DFT results

Task: estimate the DFT-r2SCAN result for LiAgPb2I6 (space group R3).
Answer: a-axis lattice constant 7.867 angstrom, c 21.40 angstrom, D_calc 5.606 g/cc, average nearest-neighbor distance 3.048 angstrom, d_min(I–first shell) 2.979 angstrom and longest I–neighbour distance in the first coordination sphere 3.267 angstrom

Task: estimate the PET-OMat-S+D3(BJ) (machine-learned potential) result for Be2SnZn2Se5 (space group Imm2).
Answer: volume 21.7 Å³/atom

Q: What does PET-OMat-S (machine-learned potential) give for ordered MnS0.4Te0.6 (space group R3m) (remark: not the ground state; without LO-TO splitting)?
A: The highest-frequency Γ mode without LO–TO splitting is 285 cm⁻¹.

Q: What does SG4 give for RbNaMg2As2 (space group P4mm)?
A: The E_form is -0.57 eV/atom.